Simulation summary

amorphous 3:1:1 indium-gallium-zinc oxide, In atom (bonded to 6 O; 3.18 Å from the defect) at interstitial H (charge -1; as H on metal; nearest metals Zn at 1.9 Å, In at 1.9 Å, In at 2.1 Å, In at 3.1 Å and In at 3.2 Å) by LAK on r2SCAN geometries (remark: such values missed their lab check, which had only other elements; a learned potential made the glass; usually not the lowest form at this charge; includes a lasting rearrangement of the glass) → quadrupole coupling C_Q of ¹¹⁵In -248 MHz
InAl3As4 (P-43m, cubic), Ir_Al, alloy with ordered site occupancies by r2SCAN with HSE06 band edges → lowest stable charge -2 e
amorphous InGaO_x (In/Ga = 1/2), In atom (bonded to 6 O; 3.97 Å from the defect) at an O vacancy holding two H (charge +2; as one H on metal and a hydroxyl; the missing O was bonded to 3 Ga; nearest metals Ga at 1.8 Å, Ga at 2.3 Å, Ga at 2.7 Å, Ga at 3.0 Å and Ga at 3.0 Å) by r2SCAN meta-GGA (remark: not checked against measurements; a learned potential made the glass; without the cell's charged background, about 0.2 eV higher per unit of positive charge; with the core hole its sign may differ) → initial-state In 1s binding-energy shift (relative to its element's mean in the defect-free film) -0.46 eV, initial-state In 1s binding-energy shift (relative to the same atom without the defect) 0.08 eV
tantalum disilicide (P6_222, hexagonal), Hf_Ta by r2SCAN meta-GGA (remark: not checked against measurements) → solution energy (against bulk Hf and bulk Ta) -0.05 eV
orthorhombic Hf0.5Zr0.5O2 between W(001) electrodes with 6.0 more O per nm², Zr atom (bonded to 7 O at 2.05 to 2.49 Å; 2.3 Å from the defect's centre; 3.0 Å into the orthorhombic Hf0.5Zr0.5O2 from the electrode's outer plane that the polarization points towards) at an O vacancy (2.1 Å into the orthorhombic Hf0.5Zr0.5O2 from the electrode's outer plane that the polarization points towards) in a stack by r2SCAN ΔSCF (remark: atoms' shifts narrowly missed their lab check; one small model of the interface; the stack has a lower, rebuilt form; a final state screened by an electron from the metal, up to 1 eV under the poorly screened one; the oxide's binding energies are probably too high) → difference of the Zr 3d binding energy from that of gaseous ZrF4 (the solid's counted from the Fermi level, and the gas's from the vacuum level) -9.55 eV
reaction of Si(OH)3-Si(OH)3 with H2O in water breaking the Si-Si bond (Si cluster model), in neat water with 3 additional explicit waters, associative route by r2SCAN-D4/SMD//B3LYP-D4 (remark: this method missed its lab check; the change with temperature is unreliable) → log10 of the Eyring rate per bond in s⁻¹ (80 °C, in pure water) -4.3, log10 of the Eyring rate per bond in s⁻¹ (160 °C, in pure water) -3.0
CO on GaN(0001) with 75% of the top-layer Ga atoms bonded to H, molecularly adsorbed at 0.95 per nm² by r2SCAN+rVV10 (remark: the slab has an unscreened polarization field) → shortest bond from adsorbate C to surface Ga 2.23 Å, largest change in C-O bond length on adsorption -0.007 Å
amorphous SiOₓ with x = 1.75 (modelled as Si40O70), one N2 molecule, at one cell's lowest site, centred 3.39 Å from the nearest atom of the undisturbed glass, closest contact N to O 3.22 Å, at rest by r2SCAN+rVV10 (remark: the glass is a bond-switching model) → harmonic wavenumber of the guest with the glass held still (highest mode) 2490 cm-1, harmonic wavenumber of the guest with the glass held still (2nd highest mode) 100 cm-1, harmonic wavenumber of the guest with the glass held still (3rd highest mode) 80 cm-1, harmonic wavenumber of the guest with the glass held still (4th highest mode) 60 cm-1, harmonic wavenumber of the guest with the glass held still (5th highest mode) 50 cm-1, harmonic wavenumber of the guest with the glass held still (6th highest mode) 40 cm-1
HfZrO4 (Pc), Ti on Hf's site next to interstitial H, polar orthorhombic phase, Hf and Zr in alternate (001) planes, charge 0, spin 1/2, about C1 symmetry, nucleus: O with 1 Ti at 2.08 Å, 2 Zr at 2.12 to 2.23 Å and 1 Hf at 2.22 Å, 2.08 Å from the atom with the most spin by r2SCAN on HSE06 geometries → quadrupole coupling eQVzz/h of ¹⁷O -1.40 MHz, net spin on the atom (in its Voronoi cell) 0.005 electrons
zinc blende AlN with Ca on 25% of the cation sites and Ge on 25% of the cation sites, stress-free, one quasi-random Al24Ca12Ge12N48 cell by HSE06 on r2SCAN+rVV10 geometries (remark: not checked against measurements) → highest filled level relative to the wurtzite phase's (aligned at the anions) 0.20 eV, lowest empty level relative to the wurtzite phase's (aligned at the anions) 0.06 eV
the gas-phase dissociative ionization e⁻ + AlCl(NMe2)2 → AlCl(NMe2) + NMe2⁺ (rearranged) + 2 e⁻ by CCSD(T)//ωB97X-D3(BJ) (remark: not checked against measurements) → thermochemical threshold energy at 0 K 9.70 eV
amorphous SiO2 with 4.1 OH per nm², band of the O-H stretch of hydrogen-bonded OH bonded to Si (the lower in wavenumber of 2 such; one mode per cell) at the reacting site before the step O-H* + SiMe3(OEt) → O-SiMe2(OEt)* + CH4, 1.5 nm² cell by DFT (PBEsol) (remark: not checked against measurements; one small patch, and a learned potential made the glass; rough, from few k-points) → infrared intensity (per cell, summed over both in-plane directions) 2600 km/mol